Calculated properties

Calculations on As_Si in ilmenite-type O3SiZn (1 in 8) with DFT (r2SCAN) yield a net magnetic moment of the simulation cell (spin only) of 1 μ_B and a maximum atom-resolved spin moment of 0.259 μ_B.
With HSE03, we obtain for Gd_Ba in cubic BaNbO3 (1 in 8) (remark: doubtful) a net magnetic moment of the simulation cell (spin only) of 1 μ_B.
With PBE0, we obtain for a neutral As interstitial in Sr2As (I4/mmm) (30-atom cell) (remark: doubtful) a net magnetic moment of the simulation cell (spin only) of 0.500 μ_B and a maximum atom-resolved spin moment of 0.040 μ_B.
With DFT (LDA), we obtain for Y_Nb in wolframite-type NbO4Sc (P2/c, monoclinic) (1 in 4) a net magnetic moment of the simulation cell (spin only) of 2 μ_B and a maximum atom-resolved spin moment of 0.181 μ_B.
With r²SCAN+rVV10, we obtain for neutral B_i in Al2AsB4N5 (R3, rhombohedral) (48-atom cell) a net magnetic moment of the simulation cell (spin only) of 1 μ_B and a maximum atom-resolved spin moment of 0.140 μ_B.
With DFT (PBEsol), we obtain for a neutral Cd vacancy in CdSnSiO5 (C2/c) (48-atom cell) a net magnetic moment of the simulation cell (spin only) of 2 μ_B and a maximum atom-resolved spin moment of 0.456 μ_B.
Calculations on Mg8PSe7 (Cm) (far pair) with DFT (PBEsol) yield a net magnetic moment of the simulation cell (spin only) of 2 μ_B, a maximum atom-resolved spin moment of 0.442 μ_B and a defect–defect interaction energy (negative if attractive) of -0.037 eV.
Calculations on Ba substituting for K (18-fold site) in K2PdO2 (Cmc21) (1 in 12) with DFT (r2SCAN) yield a net magnetic moment of the simulation cell (spin only) of 1 μ_B and a maximum atom-resolved spin moment of 0.329 μ_B.